When neutral antisite iridium on the germanium sublattice (5-fold site) in monoclinic IrGe2 (C2/m) (36-site supercell) is calculated with r2SCAN, the mean radial displacement of the defect's first coordination shell (positive outward) is 0.036 Å and the maximum change in position of a host atom is 0.166 Å.
We ran PET-OMAD-S (machine-learned potential) on hexagonal Sc3IrRh2Sn3 (P-62m) and found that its B0 is 126 GPa.
We ran optPBE-vdW on the (0001) surface of hexagonal Mg4Zn3 (P6_3/m) (d_slab = 11.5 Å) and found that its WF is 3.96 eV.
When the (001) surface of Zr2VMnGe2 (P-4m2) (21.2 Å film) is calculated with r2SCAN (remark: doubtful), the calculated bandgap energy is 0.00 eV.